| compound | space group | case | method | remark | result | experiment |
|---|---|---|---|---|---|---|
| BST50 | #6 | Fe substitutional on Ti (Fe_Ti), 1 of 8 replaced | PBEsol | - | lattice constant a 3.912 Å; b 7.823 Å; unit-cell parameter c 3.922 Å; doped-site bond distance d_avg, averaged over the 6 nearest neighbours 1.905 Å; relative change in mean atomic volume -1.699 % | - |
| FeBr2 | - | sheet | PBEsol | - | lattice constant a 3.634 Å; vertical height h between the lowest and highest atoms 2.997 Å | - |
| zinc-blende indium arsenide | - | Si substitutional on In (Si_In), with 3.7% silicon | PBE | - | lattice constant a 6.174 Å; doped-site bond distance d_avg, averaged over the 4 nearest neighbours 2.465 Å; relative change in mean atomic volume -0.607 % | - |
| Ge1 Pt2 Si1 Ti2 | #160 | vanadium substitutional on Ti (10-fold site), biaxial ε_∥ = -0.8% in (0001) ({111} in cubic indices), 1/8 substitution | PBE | - | lattice constant a 4.168 Å; unit-cell parameter c 20.69 Å; doped-site bond distance d_avg, averaged over the 10 nearest neighbours 2.798 Å; relative change in mean atomic volume -0.214 % | - |
| cadmium thioaluminate | #82 | Mg substitutional on Al (Mg_Al) (site 1 of 2), 1 of 10 replaced | LDA | - | lattice constant a 5.418 Å; unit-cell parameter c 10.22 Å; doped-site bond distance d_avg, averaged over the 4 nearest neighbours 2.411 Å; relative change in mean atomic volume 0.170 % | - |
| As1 Ca2 H1 | #123 | - | PBEsol | - | lattice constant a 4.702 Å; unit-cell parameter c 3.841 Å | - |
| ilmenite-type lithium metaarsenate | - | Sn substitutional on As (Sn_As), 1 of 8 replaced | LDA | - | lattice constant a 4.870 Å; unit-cell parameter c 13.89 Å; doped-site bond distance d_avg, averaged over the 6 nearest neighbours 2.039 Å; relative change in mean atomic volume 2.747 % | - |
| NiO | Fm-3m | Bi substituting for Ni, 1 in 16 | PBE | not the ground state | lattice constant a 4.298 Å; doped-site bond distance d_avg, averaged over the 6 nearest neighbours 2.317 Å; relative change in mean atomic volume 6.183 % | - |
| CsCl-type ruthenium monosilicide | - | Al substitutional on Si (Al_Si), 1 of 16 replaced | PBEsol | - | lattice constant a 2.912 Å; doped-site bond distance d_avg, averaged over the 8 nearest neighbours 2.555 Å; relative change in mean atomic volume 0.077 % | - |
| magnesium stannide | #189 | - | LDA | - | lattice constant a 5.606 Å; unit-cell parameter c 4.916 Å; density 4.153 g/cm³; average nearest-neighbour interatomic distance 3.086 Å; shortest interatomic distance 3.085 Å | Mg2Sn (antifluorite, Fm-3m): density = 3.57 g/cm³ |
| InAlSeTe | P3m1 | - | rev-vdW-DF2 | - | lattice constant a 4.057 Å; unit-cell parameter c 17.12 Å; density 4.743 g/cm³; average nearest-neighbour interatomic distance 2.663 Å; average spacing between neighboring layers 8.559 Å | - |
| delafossite CuInO2 | R-3m | Ti substituting for In, 1 in 7 | PBE | - | lattice constant a 3.336 Å; unit-cell parameter c 17.52 Å; doped-site bond distance d_avg, averaged over the 6 nearest neighbours 2.033 Å; relative change in mean atomic volume -1.397 % | - |
| magnesium telluride | - | thin (10-10)-oriented layer, thickness ≈ 12 Å | PBE | - | lattice constant a 4.607 Å; b 7.499 Å; average nearest-neighbour interatomic distance 2.762 Å; vertical height h between the lowest and highest atoms 9.808 Å | - |
| ordered Mg0.4Zn0.6O | #12 | F substitutional on O (F_O) (site 1 of 3), 1 of 15 replaced | PBE | - | lattice constant a 9.638 Å; b 4.334 Å; unit-cell parameter c 6.807 Å; doped-site bond distance d_avg, averaged over the 6 nearest neighbours 2.293 Å; relative change in mean atomic volume 2.844 % | - |
| Al2 Mg1 | - | thin (0001)-oriented layer, ≈7-Å-thick layer, film plane {111} in the underlying cubic frame | PBEsol | - | lattice constant a 2.960 Å; average nearest-neighbour interatomic distance 2.960 Å; vertical height h between the lowest and highest atoms 4.938 Å | - |
| yttrium tantalate | #119 | - | PBE | - | lattice constant a 4.017 Å; unit-cell parameter c 11.15 Å; density 6.162 g/cm³; average nearest-neighbour interatomic distance 2.028 Å; shortest interatomic distance 1.982 Å | YTaO4 (phase not stated): density = 7.5 g/cm³ (Nb-activated phosphor) |